Compound & Case & Theory & Remark & Isotropic hyperfine coupling constant A_iso of the 11B nucleus with the most spin density, charge state -1 [MHz] \\
\hline
a Ge dangling bond (backed by two Ge and one Si) with B in place of the Ge near the interface of SiO2 on relaxed Si0.25Ge0.75(001) & 0.5 Å into the Si0.25Ge0.75 from interface 2 & HSE06 & one site in one model; this method missed its lab check & 107.8 \\